With r2SCAN, we obtain for Y3Ti3Rh9Si2 in P-62m a mean Bader effective charge Q$_B$ of Y of 1.73 e, a mean Bader effective charge Q$_B$ of Ti of 1.46 e, a mean Bader effective charge Q$_B$ of Rh of -1.21 e and a mean Bader effective charge Q$_B$ of Si of 0.65 e.

Calculations on K$_2$Hg$_2$TeO$_6$ in C2/m, No. 12 with r2SCAN yield a mean Bader effective charge Q$_B$ of K of 0.86 e, a mean Bader effective charge Q$_B$ of Hg of 1.02 e, a mean Bader effective charge Q$_B$ of Te of 3.32 e and a mean Bader effective charge Q$_B$ of O of -1.18 e.

Calculations on Nd7VO4Se8 in Pbam with r2SCAN yield a mean Bader effective charge Q$_B$ of Nd of 2.00 e, a mean Bader effective charge Q$_B$ of V of 1.63 e, a mean Bader effective charge Q$_B$ of O of -1.37 e and a mean Bader effective charge Q$_B$ of Se of -1.27 e.

With r2SCAN, we obtain for La$_3$Hf$_2$O$_4$N$_3$ in Imm2, No. 44 a mean Bader effective charge Q$_B$ of La of 2.00 e, a mean Bader effective charge Q$_B$ of Hf of 2.50 e, a mean Bader effective charge Q$_B$ of O of -1.41 e and a mean Bader effective charge Q$_B$ of N of -1.80 e.

With r2SCAN, we obtain for cadmium monoxide (CdO) in P3m1, No. 156 a mean Bader effective charge Q$_B$ of Cd of 1.21 e and a mean Bader effective charge Q$_B$ of O of -1.21 e.

With r2SCAN, we obtain for C15 PuCo2 in Fd-3m a mean Bader effective charge Q$_B$ of Pu of 0.88 e and a mean Bader effective charge Q$_B$ of Co of -0.44 e.

With r2SCAN, we obtain for TiNi$_9$Ga$_2$ in P4/mmm, No. 123 a mean Bader effective charge Q$_B$ of Ti of 1.45 e, a mean Bader effective charge Q$_B$ of Ni of -0.26 e and a mean Bader effective charge Q$_B$ of Ga of 0.45 e.

Calculations on TiAgAuZn in F-43m, No. 216 with r2SCAN yield a mean Bader effective charge Q$_B$ of Ti of 1.49 e, a mean Bader effective charge Q$_B$ of Ag of -0.52 e, a mean Bader effective charge Q$_B$ of Au of -1.27 e and a mean Bader effective charge Q$_B$ of Zn of 0.30 e.

Calculations on Ba4ZnTiTa2O12 in I41/amd with r2SCAN yield a mean Bader effective charge Q$_B$ of Ba of 1.59 e, a mean Bader effective charge Q$_B$ of Zn of 1.38 e, a mean Bader effective charge Q$_B$ of Ti of 2.35 e, a mean Bader effective charge Q$_B$ of Ta of 2.94 e and a mean Bader effective charge Q$_B$ of O of -1.33 e.

Calculations on Na$_4$ZnBr$_6$ in Cc, No. 9 with r2SCAN+rVV10 yield a mean Bader effective charge Q$_B$ of Na of 0.88 e, a mean Bader effective charge Q$_B$ of Zn of 1.00 e and a mean Bader effective charge Q$_B$ of Br of -0.75 e.

With r2SCAN, we obtain for CaLa2ZrO6 in R-3 a mean Bader effective charge Q$_B$ of Ca of 1.56 e, a mean Bader effective charge Q$_B$ of La of 2.11 e, a mean Bader effective charge Q$_B$ of Zr of 2.63 e and a mean Bader effective charge Q$_B$ of O of -1.40 e.

With r2SCAN, we obtain for Cu4SnGe in Cmcm a mean Bader effective charge Q$_B$ of Cu of -0.03 e, a mean Bader effective charge Q$_B$ of Sn of 0.24 e and a mean Bader effective charge Q$_B$ of Ge of -0.11 e.